Computed values

optB88-vdW//r2SCAN+rVV10 predicts that bis(cyclopentadienyl)cobalt adsorbed on Co(0001) (clean surface) (0.84 nm² supercell) (remark: not checked against measurements; crowded by its periodic images; the adsorbed molecule has a nearly broken bond) has an energy change on adsorption of the intact molecule (negative if bound) of -1.39 eV.
ωB97M-V//r2SCAN+rVV10 predicts that SiCl4 adsorbed on dried amorphous SiO2, with strained, exposed Si and 1.4 free OH per nm² (1.45 nm² cell) (remark: not checked against measurements; one patch of a glass that a learned potential made; the slab has a lower form) has an energy change on adsorption of the intact molecule (negative if bound) of -0.62 eV.
rev-vdW-DF2//r2SCAN+rVV10 gives methanethiol adsorbed on NH2/NH-terminated amorphous Si3N4 (4.3 NH2/nm², 4.3 NH/nm²) (1.16 nm² supercell) (remark: not checked against measurements; one patch of a glass that a learned potential made; the slab has a lower form) an energy change on adsorption of the intact molecule (negative if bound) of -0.58 eV.
optB88-vdW//r2SCAN+rVV10 predicts that Mo(CO)6 adsorbed on bare Mo(110) (1.12 nm² cell) (remark: not checked against measurements; the adsorbed molecule has a nearly broken bond) has an energy change on adsorption of the intact molecule (negative if bound) of -4.51 eV.
r2SCAN+rVV10 predicts that tetrakis(ethylmethylamido)hafnium adsorbed on a full inhibitor layer of pyridine (bound by pyridine → pyridine*; 2.5 per nm²) on Ru(0001) (clean surface) (1.57 nm² supercell) (remark: not checked against measurements; the inhibitors move aside, over an unknown barrier) has an energy change on adsorption of the intact molecule (negative if bound) of -0.31 eV.
rev-vdW-DF2//r2SCAN+rVV10 predicts that tricarbonyl(trimethylenemethane)ruthenium adsorbed on a full inhibitor layer of trimethoxy(propyl)silane (bound by Si(nPr)(OMe)3 + H* → SiC5H13O2* + CH4O; 2.5 per nm²), less one molecule per cell, on amorphous HfO2 with 6.7×10¹⁴ OH/cm² (1.19 nm² supercell) (remark: not checked against measurements; one patch of a glass that a learned potential made) has an energy change on adsorption of the intact molecule (negative if bound) of -0.61 eV.
rev-vdW-DF2//r2SCAN+rVV10 gives tetrakis(dimethylamido)hafnium adsorbed on a full inhibitor layer of benzotriazole (bound by benzotriazole → C6H4N3* + ½ H2; 4.7 per nm²), less one molecule per cell, on Cu(111) (clean surface) (1.48 nm² supercell) (remark: not checked against measurements) an energy change on adsorption of the intact molecule (negative if bound) of -0.54 eV.
r2SCAN+rVV10 gives MoCl5 adsorbed on a full inhibitor layer of acetylacetone (enol) (bound by Hacac → C5H7O2* + ½ H2; 2.4 per nm²) on bare Pt(111) (1.67 nm² cell) (remark: not checked against measurements) an energy change on adsorption of the intact molecule (negative if bound) of -1.18 eV.
rev-vdW-DF2//r2SCAN+rVV10 predicts that tetrakis(dimethylamido)hafnium adsorbed on a full inhibitor layer of butylphosphonic acid (bound by BuPO3H2 + OH* → PC4H10O3* + H2O; 3.4 per nm²), less one molecule per cell, on amorphous TiO2 with 4.1 OH per nm² (1.46 nm² cell) (remark: not checked against measurements; a better pose may have been missed; one patch of a glass that a learned potential made; the adsorbed precursor has a lower state, perhaps behind a barrier; the reference layer relaxed to a lower form) has an energy change on adsorption of the intact molecule (negative if bound) of -0.61 eV.
optB88-vdW//r2SCAN+rVV10 gives tricarbonyl(trimethylenemethane)ruthenium adsorbed on a full inhibitor layer of acetic acid (bound by AcOH + OH* → C2H3O2* + H2O; 5.4 per nm²), less one molecule per cell, on amorphous Al2O3 with 7.2×10¹⁴ OH/cm² (1.11 nm² supercell) (remark: not checked against measurements; one patch of a glass that a learned potential made; the reference layer relaxed to a lower form; the slab has a lower form) an energy change on adsorption of the intact molecule (negative if bound) of -0.77 eV.
r2SCAN+rVV10 gives SnCl4 adsorbed on Si(110), with one H on each top Si atom (1.25 nm² cell) (remark: not checked against measurements) an energy change on adsorption of the intact molecule (negative if bound) of -0.35 eV.
optB88-vdW//r2SCAN+rVV10 gives tetrakis(dimethylamido)hafnium adsorbed on a full inhibitor layer of aniline (bound by aniline + OH* → C6H6N* + H2O; 4.2 per nm²), less one molecule per cell, on Cu2O(100) model of the Cu native oxide, with 5.6 bridging OH sites per nm² (1.43 nm² supercell) (remark: not checked against measurements) an energy change on adsorption of the intact molecule (negative if bound) of -1.17 eV.
rev-vdW-DF2//r2SCAN+rVV10 predicts that (benzene)(1,3-cyclohexadiene)ruthenium adsorbed on a full inhibitor layer of bis(dimethylamino)dimethylsilane (bound by SiMe2(NMe2)2 → SiC4H12N* + C2H6N*; 1.1 per nm²) on pristine TiN(100) (1.78 nm² supercell) (remark: not checked against measurements; its electronic state is in doubt) has an energy change on adsorption of the intact molecule (negative if bound) of -0.62 eV.
optB88-vdW//r2SCAN+rVV10 predicts that MoCl5 adsorbed on a full inhibitor layer of ethanol (bound by EtOH + OH* → C2H5O* + H2O; 3.4 per nm²) on amorphous MoO3 with an OH density of 4.1 nm⁻², as a model of native Mo oxide (1.46 nm² supercell) (remark: not checked against measurements; one patch of a glass that a learned potential made) has an energy change on adsorption of the intact molecule (negative if bound) of -1.56 eV.
optB88-vdW//r2SCAN+rVV10 predicts that tris(acetylacetonato)ruthenium adsorbed on amorphous Ta2O5 with 4.7×10¹⁴ OH/cm² (1.27 nm² supercell) (remark: not checked against measurements; crowded by its periodic images; one patch of a glass that a learned potential made; the slab has a lower form) has an energy change on adsorption of the intact molecule (negative if bound) of -2.13 eV.
ωB97M-V//r2SCAN+rVV10 gives H2 adsorbed on hydroxylated monoclinic ZrO2(-111), with 4.5 bridging OH per nm², carrying the product of O-H* + RuCp2 → O-Ru(C5H5)* + CpH (1.33 nm² cell) (remark: not checked against measurements; the precursor's own reaction is doubtful) an energy change on adsorption of the intact molecule (negative if bound) of -0.11 eV.